Simulation summary

We ran GGA-PBEsol on LuSc₂Ga₂N₅ (space group R-3m) and found that its ε(0) is 47.2.
We ran r²SCAN on SrCa5Se6 (space group C2/m) and found that its ε(0) is 11.2.
We ran GGA-PBEsol on RbKNa2SeS (space group Imm2) and found that its ε(0) is 9.6.
We ran GGA-PBEsol on Rb₂Ra₂SO₂ (space group C2/m) (remark: doubtful) and found that its ε(0) is 11.4.
We ran r²SCAN+D4 on Ba₂MgF₆ (space group P-3m1) and found that its ε(0) is 11.7.
We ran GGA-PBEsol on Rb₅AuO₂Te (space group P4/mmm) and found that its ε(0) is 8.3.
We ran r²SCAN on Rb2CaMgF6 (space group Fm-3m) and found that its ε(0) is 6.9.
We ran r²SCAN+D4 on BaLuO₆I (space group P312) and found that its ε(0) is 10.3.
When Mg₂SnPbS₂Se₂ (space group Cm) (-2% [001] uniaxial strain) is calculated with GGA-PBEsol (remark: doubtful), the ε(0) is 51.7.
When Sr2GeO4 (space group Ama2) (-3% biaxial strain in the (010) plane) is calculated with r²SCAN, the ε(0) is 11.2.
We ran GGA-PBEsol on MgCdZnSe3 (space group Cm) (remark: doubtful) and found that its ε(0) is 9.4.
When Ba₂MgS₃ (space group P-3m1) is calculated with GGA-PBEsol, the ε(0) is 17.0.
When LaCO₃F (space group P-62m) is calculated with GGA-PBEsol, the ε(0) is 14.1.
When Ba₂In₂O₅ (space group I-42m) is calculated with r²SCAN, the ε(0) is 16.1.
When ordered LiMg₀.₅Hg₀.₅F₃ (space group R3) (+1% [0001] uniaxial strain) is calculated with GGA-PBEsol, the ε(0) is 9.6.
We ran GGA-PBEsol on CsKRbIrH6 (space group F-43m) and found that its ε(0) is 9.4.